1. a regular Al-O bond near the interface of amorphous Al2O3 on amorphous InGaZnO4, 0.8 Å into the amorphous Al2O3 from interface 2, total charge 0, reaction: Al-O + H2 → Al-H + H-O: r²SCAN (remark: one path at one site in one model; a doubtful saddle; no saddle lies above both ends; only H's modes are counted; not checked against measurements) ΔZPE of the forward barrier for H 0.011 eV, forward-barrier shift from zero-point motion with deuterium 0.008 eV, ΔZPE of the reverse barrier with hydrogen 0.000 eV, ΔZPE‡_rev (D) 0.000 eV, reaction-energy shift from zero-point motion for ¹H 0.011 eV, ZPE correction to the reaction energy (D) 0.008 eV
2. missing O atom near the interface of amorphous HfO2 with amorphous Al2O3, 0.1 Å into the amorphous Al2O3 from interface 1, total charge +1, reaction: H in the O vacancy → the vacancy + H on a nearby anion: r²SCAN (remark: one path at one site in one model; only H's modes are counted, with one too many at the saddle; not checked against measurements) ΔZPE of the forward barrier for H 0.010 eV, forward-barrier shift from zero-point motion with deuterium 0.007 eV, ΔZPE of the reverse barrier with hydrogen -0.081 eV, ΔZPE‡_rev (D) -0.057 eV, reaction-energy shift from zero-point motion for ¹H 0.091 eV, ZPE correction to the reaction energy (D) 0.064 eV
3. silicon dangling bond back-bonded to three nitrogen atoms near the interface of Si3N4 on polar GaN faces, 1.0 Å into the amorphous Si3N4 from interface 2, the N face, (000-1), of GaN against Si3N4, total charge 0, reaction: Si-H + NH3 → Si-NH2 + H2: r²SCAN (remark: one path at one site in one model; only H's modes are counted; not checked against measurements) ΔZPE of the forward barrier for H -0.181 eV, forward-barrier shift from zero-point motion with deuterium -0.128 eV, ΔZPE of the reverse barrier with hydrogen -0.030 eV, ΔZPE‡_rev (D) -0.022 eV, reaction-energy shift from zero-point motion for ¹H -0.151 eV, ZPE correction to the reaction energy (D) -0.107 eV
4. Si dangling bond back-bonded to two Si and one O near the interface of the HfO2/SiO2/Si(001) stack, 0.6 Å into the Si from interface 1, the upper (001) face of Si against SiO2, total charge 0, reaction: Si• + HCl → Si-Cl + H: r²SCAN (remark: one path at one site in one model; the released atom ends up bonded, not free; only H's modes are counted; not checked against measurements) ΔZPE of the forward barrier for H -0.167 eV, forward-barrier shift from zero-point motion with deuterium -0.118 eV, ΔZPE of the reverse barrier with hydrogen -0.131 eV, ΔZPE‡_rev (D) -0.093 eV, reaction-energy shift from zero-point motion for ¹H -0.036 eV, ZPE correction to the reaction energy (D) -0.026 eV
5. As dangling bond bonded to three Ga in the HfO2/GaAs(110) interfacial region, 1.2 Å into the GaAs from interface 2, the lower (110) face of GaAs against HfO2, total charge +1, reaction: among the atoms of As-H + H on an anion, a step that breaks As-H and O-H and forms As-H and As-H: r²SCAN (remark: one path at one site in one model; a more direct path may be much lower; the end differs between HSE06 and r2SCAN; only H's modes are counted; not checked against measurements) ΔZPE of the forward barrier for H -0.131 eV, forward-barrier shift from zero-point motion with deuterium -0.093 eV, ΔZPE of the reverse barrier with hydrogen -0.024 eV, ΔZPE‡_rev (D) -0.017 eV, reaction-energy shift from zero-point motion for ¹H -0.107 eV, ZPE correction to the reaction energy (D) -0.075 eV
6. missing O atom near the interface of amorphous Al2O3 with amorphous InGa3Zn2O8, 5.2 Å into the amorphous Al2O3 from interface 1, total charge +2, reaction: H in the O vacancy + H on a nearby anion → the vacancy + H2: r²SCAN (remark: one path at one site in one model; the H2 is bound to the site; the reactants have a lower arrangement; the products have a lower arrangement; only H's modes are counted; not checked against measurements) ΔZPE of the forward barrier for H -0.134 eV, forward-barrier shift from zero-point motion with deuterium -0.095 eV, ΔZPE of the reverse barrier with hydrogen -0.036 eV, ΔZPE‡_rev (D) -0.025 eV, reaction-energy shift from zero-point motion for ¹H -0.098 eV, ZPE correction to the reaction energy (D) -0.070 eV
7. an O vacancy near the interface of Al2O3 on cation-terminated In0.5Ga0.5As(001), 0.1 Å into the In0.5Ga0.5As from interface 1, the upper cation-terminated (001) face of In0.5Ga0.5As against Al2O3, total charge +2, reaction: H in the O vacancy + H on a nearby anion → the vacancy + H2: r²SCAN (remark: one path at one site in one model; the products have a lower arrangement; only H's modes are counted, with one too many at the saddle; not checked against measurements) ΔZPE of the forward barrier for H -0.088 eV, forward-barrier shift from zero-point motion with deuterium -0.062 eV, ΔZPE of the reverse barrier with hydrogen -0.009 eV, ΔZPE‡_rev (D) -0.006 eV, reaction-energy shift from zero-point motion for ¹H -0.080 eV, ZPE correction to the reaction energy (D) -0.056 eV
8. host Si-O bond close to the interface of an amorphous SiO2 film on amorphous InGaZnO4, 0.1 Å into the amorphous InGaZnO4 from interface 2, total charge 0, reaction: Si-O + H2 → Si-H + H-O: r²SCAN (remark: one path at one site in one model; an end point may not be fully relaxed; more than one step, with one saddle converged; the path dips below its start; the path dips below its end; the products have a lower arrangement; only H's modes are counted, with one too many at the saddle; not checked against measurements) ΔZPE of the forward barrier for H 0.010 eV, forward-barrier shift from zero-point motion with deuterium 0.007 eV, ΔZPE of the reverse barrier with hydrogen -0.145 eV, ΔZPE‡_rev (D) -0.103 eV, reaction-energy shift from zero-point motion for ¹H 0.155 eV, ZPE correction to the reaction energy (D) 0.110 eV
9. normal C-C bond near the interface between SiO2 and the polar faces of 4H-SiC (model 4), 1.1 Å into the 4H-SiC from interface 1, the Si face, (0001), of 4H-SiC against SiO2, total charge 0, reaction: C-C + HCl → C-Cl + H-C: r²SCAN (remark: one path at one site in one model; the end is hardly a minimum; only H's modes are counted, with one too many at the saddle; not checked against measurements) ΔZPE of the forward barrier for H 0.115 eV, forward-barrier shift from zero-point motion with deuterium 0.081 eV, ΔZPE of the reverse barrier with hydrogen -0.012 eV, ΔZPE‡_rev (D) -0.008 eV, reaction-energy shift from zero-point motion for ¹H 0.127 eV, ZPE correction to the reaction energy (D) 0.090 eV
10. an O vacancy near the interface of SiO2 on Si(001), 5.9 Å into the amorphous SiO2 from interface 1, total charge 0, reaction: Si-Si + HF → Si-F + H-Si: r²SCAN (remark: one path at one site in one model; only H's modes are counted; not checked against measurements) ΔZPE of the forward barrier for H -0.131 eV, forward-barrier shift from zero-point motion with deuterium -0.092 eV, ΔZPE of the reverse barrier with hydrogen -0.097 eV, ΔZPE‡_rev (D) -0.069 eV, reaction-energy shift from zero-point motion for ¹H -0.033 eV, ZPE correction to the reaction energy (D) -0.024 eV
11. gallium dangling bond back-bonded to three nitrogen atoms near the interface of Si3N4 on polar Al0.25Ga0.75N faces, 0.6 Å into the Al0.25Ga0.75N from interface 1, the metal face, (0001), of Al0.25Ga0.75N against Si3N4, total charge +1, reaction: Ga-H + H on an anion → bare Ga + H2: r²SCAN (remark: one path at one site in one model; only H's modes are counted; not checked against measurements) ΔZPE of the forward barrier for H -0.134 eV, forward-barrier shift from zero-point motion with deuterium -0.095 eV, ΔZPE of the reverse barrier with hydrogen -0.017 eV, ΔZPE‡_rev (D) -0.012 eV, reaction-energy shift from zero-point motion for ¹H -0.116 eV, ZPE correction to the reaction energy (D) -0.082 eV
12. an O vacancy near the interface of amorphous Al2O3 on amorphous In3GaZn2O8, 1.3 Å into the amorphous In3GaZn2O8 from interface 1, total charge +1, reaction: H in the O vacancy → the vacancy + H on a nearby anion: r²SCAN (remark: one path at one site in one model; only H's modes are counted; not checked against measurements) ΔZPE of the forward barrier for H -0.054 eV, forward-barrier shift from zero-point motion with deuterium -0.038 eV, ΔZPE of the reverse barrier with hydrogen -0.146 eV, ΔZPE‡_rev (D) -0.103 eV, reaction-energy shift from zero-point motion for ¹H 0.092 eV, ZPE correction to the reaction energy (D) 0.065 eV
13. Ge3≡Ge• dangling bond near the GeO2/Ge(001) interface, 0.9 Å into the Ge from interface 1, total charge +1, reaction: Ge-H + H in a bond of the channel → bare Ge + H2: r²SCAN (remark: one path at one site in one model; an end point may not be fully relaxed; more than one step, with one saddle converged; the path dips below its end; the reactants have a lower arrangement; a lower spin state wasn't relaxed; only H's modes are counted; not checked against measurements) ΔZPE of the forward barrier for H -0.057 eV, forward-barrier shift from zero-point motion with deuterium -0.040 eV, ΔZPE of the reverse barrier with hydrogen -0.054 eV, ΔZPE‡_rev (D) -0.038 eV, reaction-energy shift from zero-point motion for ¹H -0.003 eV, ZPE correction to the reaction energy (D) -0.002 eV
14. missing O atom near the interface of amorphous HfO2 with amorphous In2O3, 0.5 Å into the amorphous In2O3 from interface 2, total charge +1, reaction: H in the O vacancy → the vacancy + H on a nearby anion: r²SCAN (remark: one path at one site in one model; the products have a lower arrangement; only H's modes are counted; not checked against measurements) ΔZPE of the forward barrier for H -0.057 eV, forward-barrier shift from zero-point motion with deuterium -0.040 eV, ΔZPE of the reverse barrier with hydrogen -0.180 eV, ΔZPE‡_rev (D) -0.128 eV, reaction-energy shift from zero-point motion for ¹H 0.123 eV, ZPE correction to the reaction energy (D) 0.087 eV
15. Si dangling bond (back-bonded to two Ge and one O) near the HfO2/SiO2/Si0.75Ge0.25(001) interface with Si0.75Ge0.25 strained to Si, 0.4 Å into the Si0.75Ge0.25 from interface 4, the lower (001) face of Si0.75Ge0.25 against SiO2, total charge 0, reaction: Si-H → bare Si + H in a nearby bond: r²SCAN (remark: one path at one site in one model; the bonds that change differ from those named; only H's modes are counted; the same calculation in HSE06 missed its lab check) ΔZPE of the forward barrier for H -0.069 eV, forward-barrier shift from zero-point motion with deuterium -0.048 eV, ΔZPE of the reverse barrier with hydrogen -0.078 eV, ΔZPE‡_rev (D) -0.055 eV, reaction-energy shift from zero-point motion for ¹H 0.010 eV, ZPE correction to the reaction energy (D) 0.007 eV
16. a Si dangling bond (backed by three C) near the interface of Al2O3 on 4H-SiC(0001), 0.9 Å into the 4H-SiC from interface 1, the Si face, (0001), of 4H-SiC against Al2O3, total charge +1, reaction: among the atoms of Si-H + H in a bond of the channel, a step that breaks C-H, Si-H and Al-O and forms O-H: r²SCAN (remark: one path at one site in one model; a more direct path may be much lower; only H's modes are counted; not checked against measurements) ΔZPE of the forward barrier for H -0.104 eV, forward-barrier shift from zero-point motion with deuterium -0.074 eV, ΔZPE of the reverse barrier with hydrogen -0.154 eV, ΔZPE‡_rev (D) -0.109 eV, reaction-energy shift from zero-point motion for ¹H 0.050 eV, ZPE correction to the reaction energy (D) 0.035 eV
17. SiO2/Si0.75Ge0.25(110) strained to Si, Si dangling bond (backed by three Si, a centre of the Pb family) near the interface, 0.7 Å into the Si0.75Ge0.25 from interface 2, total charge +1, reaction: Si-H → bare Si + H in a nearby bond: r²SCAN (remark: one path at one site in one model; an end point may not be fully relaxed; only H's modes are counted; the same calculation in HSE06 missed its lab check) ΔZPE of the forward barrier for H -0.068 eV, forward-barrier shift from zero-point motion with deuterium -0.048 eV, ΔZPE of the reverse barrier with hydrogen -0.070 eV, ΔZPE‡_rev (D) -0.049 eV, reaction-energy shift from zero-point motion for ¹H 0.001 eV, ZPE correction to the reaction energy (D) 0.001 eV
18. threefold-coordinated Si atom bonded to two N and one O, close to the Si4O5N2/Si(001) interface, 1.9 Å into the amorphous Si4O5N2 from interface 1, total charge 0, reaction: Si• + HCl → Si-Cl + H: r²SCAN (remark: one path at one site in one model; an end point may not be fully relaxed; only H's modes are counted, with one too many at the saddle; not checked against measurements) ΔZPE of the forward barrier for H -0.155 eV, forward-barrier shift from zero-point motion with deuterium -0.110 eV, ΔZPE of the reverse barrier with hydrogen 0.013 eV, ΔZPE‡_rev (D) 0.009 eV, reaction-energy shift from zero-point motion for ¹H -0.168 eV, ZPE correction to the reaction energy (D) -0.119 eV
19. regular Al-O bond near the interface of Al2O3 on Al0.25Ga0.75N(0001), 1.6 Å into the amorphous Al2O3 from interface 1, the Ga face, (0001), of Al0.25Ga0.75N against Al2O3, total charge 0, reaction: among the atoms of Al-O + H2O, a step that breaks Ga-O, O-Al, O-Al, Al-O and O-H and forms Ga-O, Al-O, O-H, O-Al, Al-O, Al-O and Al-O: r²SCAN (remark: one path at one site in one model; a more direct path may be much lower; more than one step, with one saddle converged; only H's modes are counted, with one too many at the saddle; not checked against measurements) ΔZPE of the forward barrier for H -0.063 eV, forward-barrier shift from zero-point motion with deuterium -0.044 eV, ΔZPE of the reverse barrier with hydrogen -0.039 eV, ΔZPE‡_rev (D) -0.027 eV, reaction-energy shift from zero-point motion for ¹H -0.024 eV, ZPE correction to the reaction energy (D) -0.017 eV
20. an N vacancy near the interface of Si3N4 on Si(001), 0.3 Å into the amorphous Si3N4 from interface 1, total charge +2, reaction: H in the N vacancy → the vacancy + H on a nearby anion: r²SCAN (remark: one path at one site in one model; a route with other bond changes is lower; only H's modes are counted; not checked against measurements) ΔZPE of the forward barrier for H -0.098 eV, forward-barrier shift from zero-point motion with deuterium -0.070 eV, ΔZPE of the reverse barrier with hydrogen -0.180 eV, ΔZPE‡_rev (D) -0.127 eV, reaction-energy shift from zero-point motion for ¹H 0.082 eV, ZPE correction to the reaction energy (D) 0.058 eV
21. a regular Hf-O bond near the interface of amorphous HfO2 on amorphous InGa3Zn2O8, 1.7 Å into the amorphous HfO2 from interface 1, total charge 0, reaction: Hf-O + H2 → Hf-H + H-O: r²SCAN (remark: one path at one site in one model; only H's modes are counted; not checked against measurements) ΔZPE of the forward barrier for H -0.013 eV, forward-barrier shift from zero-point motion with deuterium -0.009 eV, ΔZPE of the reverse barrier with hydrogen -0.138 eV, ΔZPE‡_rev (D) -0.097 eV, reaction-energy shift from zero-point motion for ¹H 0.124 eV, ZPE correction to the reaction energy (D) 0.088 eV
22. host Al-O bond close to the interface of an amorphous Al2O3 film on amorphous InGaZn4O7, 2.9 Å into the amorphous Al2O3 from interface 1, total charge 0, reaction: Al-O + H2 → Al-H + H-O: r²SCAN (remark: one path at one site in one model; the reactants have a lower arrangement; only H's modes are counted, with one too many at the saddle; not checked against measurements) ΔZPE of the forward barrier for H -0.018 eV, forward-barrier shift from zero-point motion with deuterium -0.013 eV, ΔZPE of the reverse barrier with hydrogen -0.048 eV, ΔZPE‡_rev (D) -0.034 eV, reaction-energy shift from zero-point motion for ¹H 0.030 eV, ZPE correction to the reaction energy (D) 0.021 eV
23. a Ge dangling bond (backed by two Ge and one O) near the interface of HfO2 on Ge(001), 0.4 Å into the Ge from interface 2, the lower (001) face of Ge against HfO2, total charge 0, reaction: Ge• + H2 → Ge-H + H: r²SCAN (remark: one path at one site in one model; the released atom ends up bonded, not free; the start is hardly a minimum; more than one step, with one saddle converged; only H's modes are counted; not checked against measurements) ΔZPE of the forward barrier for H -0.031 eV, forward-barrier shift from zero-point motion with deuterium -0.022 eV, ΔZPE of the reverse barrier with hydrogen -0.077 eV, ΔZPE‡_rev (D) -0.055 eV, reaction-energy shift from zero-point motion for ¹H 0.046 eV, ZPE correction to the reaction energy (D) 0.033 eV
24. N dangling bond (backed by two Si) near the interface of Si2N2O on Si(001), 4.6 Å into the amorphous Si2N2O from interface 1, total charge 0, reaction: N• + H2 → N-H + H: r²SCAN (remark: one path at one site in one model; only H's modes are counted; not checked against measurements) ΔZPE of the forward barrier for H -0.125 eV, forward-barrier shift from zero-point motion with deuterium -0.088 eV, ΔZPE of the reverse barrier with hydrogen -0.069 eV, ΔZPE‡_rev (D) -0.049 eV, reaction-energy shift from zero-point motion for ¹H -0.056 eV, ZPE correction to the reaction energy (D) -0.039 eV